Simulation summary

The reaction [C6H6N]* + Hf(OiPr)4 → OiPr* + [C6H6N]Hf(OiPr)3 (Hf(OiPr)4 = tetraisopropoxohafnium) at a full inhibitor layer of aniline (bound by aniline → C6H6N* + ½ H2; 5.4 per nm²) on pristine Cu(111) (1.48 nm² cell) was studied in r2SCAN+rVV10 (remark: a surface atom is drawn up, over an unknown barrier; an inhibitor lifts off the surface, over an unknown barrier; an unconfirmed saddle), where its r‡(Hf–N) for the reacting atoms equals 2.26 angstrom, its r‡(Hf–O) for the reacting atoms equals 3.02 angstrom, its r‡(O–Cu) for the reacting atoms equals 1.79 angstrom and its r‡(N–Cu) for the reacting atoms equals 1.89 angstrom.

The reaction [C5H14NSi]* + HfI4 → I* + [C5H14NSi]HfI3* at a full inhibitor layer of (dimethylamino)trimethylsilane (bound by SiMe3(NMe2) → SiC5H14N* + ½ H2; 1.9 per nm²) on pristine Ru(0001) (1.57 nm² cell) was studied in r2SCAN+rVV10 (remark: an unconfirmed saddle), where its r‡(Hf–N) for the reacting atoms equals 2.92 angstrom, its r‡(Hf–I) for the reacting atoms equals 2.93 angstrom and its r‡(I–Ru) for the reacting atoms equals 2.79 angstrom.

The reaction [C7H18NSi]* + Hf(NMe2)4 → NMe2* + [C7H18NSi]Hf(NMe2)3* (Hf(NMe2)4 = tetrakis(dimethylamido)hafnium) at a full inhibitor layer of (diethylamino)trimethylsilane (bound by SiMe3(NEt2) → SiC7H18N* + ½ H2; 2.0 per nm²) on pristine W(110) (1.48 nm² cell) was studied in r2SCAN+rVV10 (remark: an unconfirmed saddle), where its shorter reacting Hf-N distance at the transition state equals 2.55 angstrom, its TS Hf···N distance, longer reacting contact equals 2.79 angstrom and its r‡(N–W) for the reacting atoms equals 2.52 angstrom.

Within r2SCAN+rVV10, the reaction N-H* + HfCl4 → N-HfCl3* + HCl at a full inhibitor layer of hexafluoroacetylacetone (enol) (bound by Hhfac + NH2* → C5HO2F6* + NH3; 1.7 per nm²), less one molecule per cell, on amorphous Si3N4 with surface densities of 4.3 NH2 and 4.3 NH per nm² (1.16 nm² cell) (remark: an unconfirmed saddle; one patch of a glass that a learned potential made; the slab has a lower form) is found to have a r‡(Hf–N) for the reacting atoms of 2.08 angstrom, a shorter reacting N-H distance at the transition state of 2.71 angstrom, a TS N···H distance, longer reacting contact of 4.45 angstrom, a r‡(Hf–Cl) for the reacting atoms of 4.75 angstrom and a r‡(H–Cl) for the reacting atoms of 1.29 angstrom.